Calculated properties

Compound, Space group, System, Method, Result, lab value
GaRhI6, F222, "gap: HSE06, wavelength: 589, thickness: 500", "an independent-particle absorption spectrum (r2SCAN+D4, shifted to HSE06's gap)", calculated height of the onset of absorption above the band gap 0.35 eV; spread of the onset of absorption between polarisations 0.12 eV; absorption coefficient at 589 nm 1.61 per μm; limiting solar efficiency of a film 500 nm thick 17.4 %; refractive index at 589 nm 3.14; birefringence at 589 nm 0.165, -
wurtzite GaAs, "P63mc, No. 186", "gap: HSE06, wavelength: 589, thickness: 500", "an independent-particle absorption spectrum (r2SCAN, shifted to HSE06's gap)", calculated height of the onset of absorption above the band gap 0.12 eV; spread of the onset of absorption between polarisations 0.16 eV; absorption coefficient at 589 nm 4.13 per μm; limiting solar efficiency of a film 500 nm thick 29.3 %; refractive index at 589 nm 3.59; birefringence at 589 nm 0.088, GaAs (F-43m): refractive index 3.6 (at 1-2 THz)
α-BaAlF5, -, "gap: HSE06, wavelength: 589, thickness: 500", "an independent-particle absorption spectrum (r2SCAN, shifted to HSE06's gap)", calculated height of the onset of absorption above the band gap 0.16 eV; spread of the onset of absorption between polarisations 0.25 eV; absorption coefficient at 589 nm 0.00 per μm; limiting solar efficiency of a film 500 nm thick 0.0 %; refractive index at 589 nm 1.48; birefringence at 589 nm 0.009, -
tetragonal Br6 In2 Ti1, "P4/mnc, No. 128", "gap: HSE06, wavelength: 589, thickness: 500", "an independent-particle absorption spectrum (r2SCAN+rVV10, shifted to HSE06's gap)", calculated height of the onset of absorption above the band gap 0.35 eV; refractive index at 589 nm 3.40; birefringence at 589 nm 0.164, -